First-principles data

r²SCAN gives IrLa [P6₃/mmc, hexagonal] a field gradient Vzz (Ir) of -44.4 ×10²¹ V/m² and a field gradient's asymmetry (Ir) of 0.00.
r²SCAN+rVV10 predicts that the 197Au Mössbauer spectrum of RbAu2PS4 [I222] has a quadrupole splitting (Au) of -4.90 mm/s, a field gradient Vzz (Au) of -45.8 ×10²¹ V/m² and a field gradient's asymmetry (Au) of 0.23.
r²SCAN gives B₆Na₂O₁₁Zn [C2/c, monoclinic] (T = 300 K) a lattice thermal conductivity (a) of 1.0 W/(m K).
r²SCAN with HSE06 band edges predicts that a Cl-for-O substitution (Cl(O)) in karrooite (MgO₅Ti₂) [Cmcm, orthorhombic] (Wyckoff site 8f, x = 0, y = 0.05, z = 0.11, optimal growth conditions for forming this defect) (remark: further charges may be stable) has a formation energy with Fermi level in mid gap of 0.25 eV.
r²SCAN gives LaPtGa2Al4 [P4/mmm] a field gradient Vzz (Pt) of 11.0 ×10²¹ V/m² and a field gradient's asymmetry (Pt) of 0.00.
r²SCAN with spin–orbit coupling gives MnRh₄TiZn₂ [P4/mmm, tetragonal] an orbital moments (spins along b, Mn) of 0.026 μB and an orbital moments (spins along a, Mn) of 0.027 μB.
r²SCAN gives Ir-193 Moessbauer spectrometry of Ca₂CuGaIr [Imm2, orthorhombic] a quadrupole splitting (Ir) of -3.85 mm/s, a field gradient Vzz (Ir) of -22.9 ×10²¹ V/m² and a field gradient's asymmetry (Ir) of 0.75.
r²SCAN with HSE06 band edges predicts that K on Ba's site in BaZnF4 [Cmc21] (in the growth that favours it most) (remark: further charges may be stable) has a formation energy with Fermi level at valence band top (charge 0) of 0.58 eV.
r²SCAN+rVV10 gives MgPaSe₄Tl₂ [P2/m, monoclinic] an electrons per atom (filled shells, Tl 6s) of 1.9, a band centre from the valence band top (filled shells, Tl 6s) of -5.45 eV, an electrons per atom (filled shells, Tl 6p) of 0.9, an electrons per atom (filled shells, Pa 6d) of 2.4, an electrons per atom (filled shells, Pa 5f) of 1.8 and a band centre from the valence band top (filled shells, Pa 5f) of -0.99 eV.
HSE06 with spin–orbit coupling predicts that negative charge carriers (e⁻) in AgCu₂SbSe₄ [I4̄2m, tetragonal] has a Seebeck coefficient at 600 K (doping 1e+18 per cm³) of -227 μV/K, a Seebeck coefficient at 600 K (doping 1e+19 per cm³) of -164 μV/K and a Seebeck coefficient at 600 K (doping 1e+20 per cm³) of -116 μV/K.
r²SCAN predicts that Co2Ir [P6/mmm] has a field gradient Vzz (Ir) of -7.31 ×10²¹ V/m² and a field gradient's asymmetry (Ir) of 0.00.
r²SCAN gives amorphous Co69Y24B7 (remark: a learned potential made the glass; the density missed its lab check) a mean coordination by solid-angle shells of 11.605 and a mean bond length by solid-angle shells of 2.715 Å.
r²SCAN gives Ir-193 Moessbauer spectrometry of Fe₄Hf₅Ir [P4/mmm, tetragonal] a quadrupole splitting (Ir) of -1.37 mm/s, a field gradient Vzz (Ir) of -8.50 ×10²¹ V/m² and a field gradient's asymmetry (Ir) of 0.54.
r²SCAN gives Co₂CrTe₆ [R3, rhombohedral] an elastic constant (C15) of 0.6 GPa.
HSE06 with a spin-orbit shift predicts that Bi2Te2S on PtO2 has a calculated lower sheet's gap of 3.463 eV and a calculated upper sheet's gap of 0.576 eV.
r²SCAN gives Ba₂Ca₃Mg₂ [Cmmm, orthorhombic] a nearest neighbours (Ca–Mg) of 3.41 Å, a nearest neighbours (Ba–Mg) of 3.80 Å and a nearest neighbours (Ca–Ca) of 3.87 Å.